HSE06 hybrid DFT gives TiIr5P [P4/mmm] a lowest optical phonon at the zone centre (negative if imaginary) of 108.5 cm⁻¹.

DFT (PBEsol) predicts that BaCaCu2Ag2 [P-3m1] has a lowest optical phonon at the zone centre (negative if imaginary) of 60.81 cm⁻¹.

r2SCAN meta-GGA gives Rb2HfCl2I4 [C2/m] (-1% axial strain in the [100] direction) a lowest optical phonon at the zone centre (negative if imaginary) of 12.20 cm⁻¹.

r2SCAN meta-GGA predicts that PdPtAgIn [I4/mmm] has a lowest optical phonon at the zone centre (negative if imaginary) of 81.05 cm⁻¹.

HSE06 hybrid DFT predicts that ZnAl2S4 (zinc aluminum sulfide) [P-42m] has a lowest optical phonon at the zone centre (negative if imaginary) of 116.4 cm⁻¹.

SevenNet-l3i5+D3(BJ) (machine-learned potential) predicts that Ba2LuO3F [P4/nmm] has a lowest optical phonon at the zone centre (negative if imaginary) of 36.54 cm⁻¹.

r2SCAN meta-GGA predicts that CdGaAsO [R3m] has a lowest optical phonon at the zone centre (negative if imaginary) of 61.44 cm⁻¹.

DFT (PBEsol) gives GeSi2 [I41/amd] a lowest optical phonon at the zone centre (negative if imaginary) of 94.81 cm⁻¹, a mean lattice thermal conductivity at 300 K of 57.51 W/(m K), a lattice thermal conductivity across the c axis at 300 K of 64.19 W/(m K) and a mean lattice thermal conductivity at 300 K with a single isotope of each element of 65.64 W/(m K).